First-principles data

Crystal; Symmetry; System; Functional; Remark; Result
monoclinic HfO2; P21/c; Si on Hf's site next to Sn on Hf's site, charge +1, spin 1/2, about C1 symmetry, nucleus: O with 1 Si at 1.67 Å and 2 Hf at 2.21 to 2.76 Å, 2.14 Å from the atom with the most spin; r2SCAN on HSE06 geometries; in a test radical the isotropic part was over 25% off the all-electron value; "¹⁷O isotropic hyperfine coupling constant -77.1 MHz; uniaxial hyperfine constant b of the oxygen-17 nucleus (A∥ = a + 2b) -56.0 MHz"
alpha-alumina; #167; Si–Zn defect pair (Si_Al–Zn_Al), charge +1, spin 1/2, about C1 symmetry, nucleus: O with 3 Al at 1.87 to 1.95 Å and 1 Zn at 1.92 Å, 3.91 Å from the atom with the most spin; PBEsol on HSE06 geometries; -; "¹⁷O isotropic hyperfine coupling constant -14.7 MHz; uniaxial hyperfine constant b of the oxygen-17 nucleus (A∥ = a + 2b) -24.7 MHz; ¹⁷O quadrupolar coupling constant CQ -3.84 MHz; local spin population from Voronoi analysis 0.151 electrons"
monoclinic zirconia; #14; Cl–Ta defect pair (Cl_O–Ta_Zr), charge 0, spin 1, on the O site with 3 Zr at a mean 2.09 Å, about C1 symmetry, nucleus: O with 2 Zr at 2.05 to 2.08 Å and 1 Ta at 2.14 Å, 2.14 Å from the atom with the most spin; PBEsol on HSE06 geometries; -; "¹⁷O isotropic hyperfine coupling constant 2.53 MHz; uniaxial hyperfine constant b of the oxygen-17 nucleus (A∥ = a + 2b) 1.14 MHz; ¹⁷O quadrupolar coupling constant CQ -2.06 MHz; local spin population from Voronoi analysis 0.064 electrons"